DFT-r2SCAN predicts that the (10-10) surface of Sr2Mg7 in R-3m has a surface energy of 0.68 J/m2.
DFT-r2SCAN gives TlZrTe2 (0001) in P-3m1 (remark: on (0001), O next to Tl, H to Te) a barrier to splitting adsorbed H2O in r2SCAN of 1.61 eV, a barrier to splitting gaseous H2O in r2SCAN of 1.27 eV, an energy of H2O's fragments side by side in r2SCAN of 1.27 eV and a transition-state energy for splitting H2O in r2SCAN of 1.271 eV.
r2SCAN+rVV10 gives Mg2CdTeSe2 in P3m1 a density of 4.24 g/cm³ and a cohesive energy of 3.19 eV/atom.
DFT-r2SCAN predicts that FeAlSn in I4mm has a mean energy of a set of vacancies of 0.35 eV.
DFT-r2SCAN predicts that SrMg5Al2 (001) in Immm has a surface energy of 0.79 J/m2.
the study of a defect (r2SCAN+rVV10, against HSE06's band edges) gives Li on Ga's site in Ga7Te10 in R32 a defect's formation energy in mid-gap, under the growth that favours it of 0.65 eV.
r2SCAN+U predicts that K3Mn2O8 in R-3m has a computed band gap of 0.00 eV.
RPBE gives ScPtGe (101) in Pnma an adsorption energy of C by RPBE of 2.57 eV.